{"compound": "LiCa7Y2BiS4F16", "space_group": "Cmmm", "method": "r2SCAN+rVV10", "ρ [g/cm3]": 3.99, "decomposition energy (negative if stable) [meV/atom]": 29, "cohesive energy (E_coh) [eV/atom]": 5.41}
{"compound": "Ba2AuP", "space_group": "Pmc21", "method": "r2SCAN+rVV10", "ρ [g/cm3]": 6.68, "cohesive energy (E_coh) [eV/atom]": 3.94, "DOS at EF [per eV per atom]": 0.058}